DFT results

* GeSi2N4 (No. 6), Al_Ge (site 1 of 2), sublattice concentration 1/4: LDA (remark: doubtful: the moment doesn't fit the electron count, so bands are partly filled on this k-mesh) total spin magnetic moment of the cell 0.614 Bohr magnetons, maximum atom-resolved spin moment 0.180 Bohr magnetons
* tetragonal ZrO2, N_O, sublattice concentration 1/16: LDA total spin magnetic moment of the cell 1 Bohr magnetons, maximum atom-resolved spin moment 0.671 Bohr magnetons
* Y2Ga2AlInN6 (P1), neutral N vacancy (site 4 of 6), 36-atom cell: PBE total spin magnetic moment of the cell 1 Bohr magnetons, maximum atom-resolved spin moment 0.070 Bohr magnetons
* ordered MgGe0.5Si0.5O3 (No. 146), neutral Mg_Si, 40-atom simulation cell: PBE total spin magnetic moment of the cell 2 Bohr magnetons, maximum atom-resolved spin moment 0.169 Bohr magnetons
* Ga3PAsSb (P3m1), Sn substituting for Ga (next to 1 As and 3 P), 1 in 12: PBE (remark: doubtful) total spin magnetic moment of the cell 0.197 Bohr magnetons, maximum atom-resolved spin moment 0.024 Bohr magnetons
* B2 CoFe, neutral V_Fe, 32-atom simulation cell: PBEsol total spin magnetic moment of the cell 67.83 Bohr magnetons, maximum atom-resolved spin moment 2.724 Bohr magnetons
* GaSe (No. 187), neutral H_i, 32-atom simulation cell: PBE+D3 (remark: doubtful: the moment doesn't fit the electron count, so bands are partly filled on this k-mesh) total spin magnetic moment of the cell 0.562 Bohr magnetons, maximum atom-resolved spin moment 0.112 Bohr magnetons
* YSc2N3 (No. 63), C_N (next to 4 Sc and 2 Y), 8.33% C-doped: PBE0 (remark: doubtful) total spin magnetic moment of the cell 0.000 Bohr magnetons, maximum atom-resolved spin moment 0.000 Bohr magnetons
* LiIO3 (No. 143), W_I, sublattice concentration 1/6: r2SCAN total spin magnetic moment of the cell 1 Bohr magnetons, maximum atom-resolved spin moment 0.202 Bohr magnetons
* zinc-blende AlAs, Si_Al, sublattice concentration 1/16: PBE (remark: doubtful: the moment doesn't fit the electron count, so bands are partly filled on this k-mesh) total spin magnetic moment of the cell 0.703 Bohr magnetons, maximum atom-resolved spin moment 0.085 Bohr magnetons
* CsBr (No. 139), neutral H_i, -1.5% biaxial strain in the (001) plane, 32-atom supercell: PBEsol total spin magnetic moment of the cell 1 Bohr magnetons, maximum atom-resolved spin moment 0.331 Bohr magnetons
* inverse spinel MgFe2O4 (No. 74), Zn_Mg, sublattice concentration 1/4: r2SCAN total spin magnetic moment of the cell 0.000 Bohr magnetons, maximum atom-resolved spin moment 4.082 Bohr magnetons
* ordered InP0.5As0.5 (No. 115), neutral V_In, 32-atom simulation cell: SCAN (remark: doubtful) total spin magnetic moment of the cell 0.465 Bohr magnetons, maximum atom-resolved spin moment 0.022 Bohr magnetons
* GaAl2BAs4 (Pm), neutral As vacancy (site 2 of 4), 32-atom cell: PBE (remark: doubtful: the moment doesn't fit the electron count, so bands are partly filled on this k-mesh) total spin magnetic moment of the cell 0.543 Bohr magnetons, maximum atom-resolved spin moment 0.127 Bohr magnetons
* CsRbZrCl6 (F-43m), neutral Cs vacancy, 36-atom cell: PBEsol total spin magnetic moment of the cell 0.957 Bohr magnetons, maximum atom-resolved spin moment 0.044 Bohr magnetons
* gamma-Ge3N4 (Fd-3m), C substituting for N, 1 in 16: LDA (remark: doubtful) total spin magnetic moment of the cell 0.495 Bohr magnetons, maximum atom-resolved spin moment 0.106 Bohr magnetons